Simulation summary

r2SCAN with HSE06 band edges run on B6As (R-3m), oxygen incorporated on the arsenic sublattice finished: E(0/+1) - E_VBM = 0.72 eV, E_CBM - E(0/+1) = 2.68 eV, E(-1/0) - E_VBM = 2.31 eV, E_CBM - E(-1/0) = 1.09 eV
hybrid DFT (HSE06) run on C17H9Cl2NO3Pb(10-1) surface (P-1), outermost layer HCl (out of C2OH2Cl), subsurface H (out of CH2), CH (out of CH2), C2OH (out of C2OH2Cl) and C, from the bulk band edges finished: ionization potential (IP) = 6.60 eV
r2SCAN+rVV10 run on Na2TeCl6 (R-3) finished: computed monolayer energy gap = 3.46 eV, computed smallest direct gap of the isolated layer = 3.51 eV, computed E_g (monolayer, with SOC) = 3.16 eV
DFT (r2SCAN) run on alpha-quartz SiO2 (P3221), C on O's site next to S on O's site (remark: the host may rearrange around C_O–S_O(+2)) finished: E_b ((C(O)–S(O))⁺² formed from C(O)⁺² + S(O)⁰, energy cost of separating the pair) = 2.24 eV